VAl5 [P6322], (10-10) surface, 8.4 Å film
functional: DFT (r2SCAN)
γ_surf: 1.68 J m-2

CuZnGaSe3(010) slab [No. 8], 5.9 Å film
functional: DFT (PBEsol)
γ_surf: 0.43 J m-2

BaSrSe2O6 [No. 148], S_Se defect, 1 in 8
functional: hybrid DFT (HSE06)
calculated widest band gap in the vicinity of the Fermi level: 5.537 eV
calculated HOMO-LUMO gap: 5.537 eV

Nb2Sn3(001) slab [No. 64], 10.6 Å film
functional: DFT (r2SCAN)
workfunction: 4.26 eV

CeNi2Al3 [No. 191], Sr_Ce defect, 1 in 6
functional: r2SCAN+rVV10+SOC
density of electronic states g(E) within roughly 0.4 eV on either side of the Fermi level: 1.134 states/eV per atom

Pb5STe4 [No. 166]
functional: vdW-DF3-opt1
remark: doubtful
effective mass of electrons: 0.13 m₀

Zn3In2Se6 [No. 156], neutral Va_Se defect (next to 3 In and 1 Zn), 33-atom cell
functional: rev-vdW-DF2
calculated widest band gap in the vicinity of the Fermi level: 0.308 eV
calculated HOMO-LUMO gap: 0.308 eV

LiMgLa2Rh2Si4 [No. 21]
functional: HSE03
calculated band gap: 0.00 eV

LaScAgGa [F-43m]
functional: hybrid DFT (HSE06)
calculated band gap: 0.00 eV

Y2Sc2Ge2N [No. 139]
functional: PET-OMAD-S (machine-learned potential)
isotropic shear modulus μ (Hill approximation): 61.97 GPa
E_VRH: 151.8 GPa
elastic stiffness coefficient c11: 203.1 GPa
elastic stiffness coefficient c12: 49.16 GPa
elastic stiffness coefficient c13: 37.97 GPa
elastic stiffness coefficient c33: 174.4 GPa

In4P2AsSb [No. 38], Se_As defect (site 2 of 2), 1 in 4
functional: DFT (PBEsol)
calculated HOMO-LUMO gap: 0.000 eV

Fe2Co2Ni [No. 107]
functional: HSEsol
magnetic moment: 2.05 Bohr magnetons per atom

OsTlO3(11-20) slab [No. 148], 8.2 Å film
functional: DFT (r2SCAN)
ionization energy: 4.46 eV

ZrPd2Sb [No. 194]
functional: DFT (r2SCAN)
cell length a: 4.449 angstrom
c-axis lattice parameter: 8.723 angstrom
D_calc: 9.458 g/cm3
average distance from each atom to its closest neighbor: 2.749 angstrom
minimum nearest-neighbour distance: 2.697 angstrom

MnPt2Zn8(010) slab [No. 71], 10.5 Å film
functional: PET-OMat-S (machine-learned potential)
remark: not the ground state
γ_surf: 0.81 J m-2

β2-Na2ThF6, neutral Va_Na defect, 27-atom cell, from the pure elements
functional: DFT (r2SCAN)
defect formation enthalpy ΔHf: 7.26 eV